{"compound": "Mg2CdHgTe3Se", "space_group": "P1", "method": "r2SCAN meta-GGA", "average nearest-neighbor distance around Se (CN = 4) [Å]": 2.651}